Calculated properties

1. Ca$_9$Sn$_5$ (R$\bar{3}$, #148): DFT (r2SCAN) mean Bader basin volume (Ca) 17.2 Å³, mean Bader basin volume (Sn) 58.9 Å³
2. ZrZnIn (C2/m): DFT (r2SCAN) mean Bader basin volume (Zr) 17.4 Å³, mean Bader basin volume (Zn) 17.9 Å³, mean Bader basin volume (In) 23.5 Å³
3. ZrNiRuIn (F$\bar{4}$3m, #216): DFT (r2SCAN) mean Bader basin volume (Zr) 13.3 Å³, mean Bader basin volume (Ni) 14.9 Å³, mean Bader basin volume (Ru) 20.2 Å³, mean Bader basin volume (In) 16.7 Å³
4. YO(NO$_3$) (Pcca, #54): r2SCAN+rVV10 mean Bader basin volume (Y) 12.4 Å³, mean Bader basin volume (N) 5.1 Å³, mean Bader basin volume (O) 12.7 Å³
5. CaAu$_2$Si$_2$ (I4/mmm, #139): DFT (r2SCAN) mean Bader basin volume (Ca) 13.6 Å³, mean Bader basin volume (Au) 23.4 Å³, mean Bader basin volume (Si) 16.9 Å³
6. Ta$_2$Nb$_2$Mn (I4/mmm, #139): DFT (r2SCAN) mean Bader basin volume (Ta) 16.9 Å³, mean Bader basin volume (Nb) 16.8 Å³, mean Bader basin volume (Mn) 14.7 Å³
7. LaCdB$_5$O$_{10}$ (P2$_1$/c, #14): DFT (r2SCAN) mean Bader basin volume (La) 17.7 Å³, mean Bader basin volume (Cd) 14.1 Å³, mean Bader basin volume (B) 1.3 Å³, mean Bader basin volume (O) 12.9 Å³
8. C$_{19}$H$_{13}$Br$_2$N$_3$O$_2$ (C2/c, #15): r2SCAN+rVV10 mean Bader basin volume (C) 10.0 Å³, mean Bader basin volume (H) 5.9 Å³, mean Bader basin volume (O) 17.8 Å³, mean Bader basin volume (N) 13.0 Å³, mean Bader basin volume (Br) 37.9 Å³
9. ZrAlGe (Cmcm, #63): DFT (r2SCAN) mean Bader basin volume (Zr) 15.4 Å³, mean Bader basin volume (Al) 18.1 Å³, mean Bader basin volume (Ge) 21.4 Å³
10. AgMn(IO$_3$)$_4$ (P$\bar{1}$, #2): r2SCAN+rVV10 mean Bader basin volume (Ag) 18.5 Å³, mean Bader basin volume (Mn) 7.8 Å³, mean Bader basin volume (I) 16.0 Å³, mean Bader basin volume (O) 14.0 Å³
11. Ba$_{24}$Sr$_5$ (Cm, #8): DFT (r2SCAN) mean Bader basin volume (Ba) 67.1 Å³, mean Bader basin volume (Sr) 55.2 Å³
12. ZrNb$_2$AlB$_8$ (P6/mmm, #191): DFT (r2SCAN) mean Bader basin volume (Zr) 11.7 Å³, mean Bader basin volume (Nb) 11.8 Å³, mean Bader basin volume (Al) 4.4 Å³, mean Bader basin volume (B) 9.1 Å³
13. Na6BaI8 (Fm-3m): r2SCAN+rVV10 mean Bader basin volume (Na) 10.4 Å³, mean Bader basin volume (Ba) 28.0 Å³, mean Bader basin volume (I) 56.2 Å³
14. SrMnSi$_4$O$_{10}$ (P4/ncc, #130): r2SCAN+U mean Bader basin volume (Sr) 17.1 Å³, mean Bader basin volume (Mn) 14.7 Å³, mean Bader basin volume (Si) 2.8 Å³, mean Bader basin volume (O) 17.6 Å³
15. Ni$_3$RhIr (P$\bar{1}$, #2): DFT (r2SCAN) mean Bader basin volume (Ni) 10.3 Å³, mean Bader basin volume (Rh) 13.9 Å³, mean Bader basin volume (Ir) 15.8 Å³
16. Pd$_5$AgZn$_4$ (P4/mmm, #123): DFT (r2SCAN) mean Bader basin volume (Pd) 16.6 Å³, mean Bader basin volume (Ag) 16.1 Å³, mean Bader basin volume (Zn) 11.1 Å³